Simulation summary

Within r2SCAN+rVV10, Ir4YBiO12 [C2/m] (remark: doubtful: it includes the strain energy of another functional's geometry) is found to have an energy relative to the composition-weighted average of Ir2BiO6 and Ir2YO6 in their P-31m forms of 1.083 meV atom⁻¹.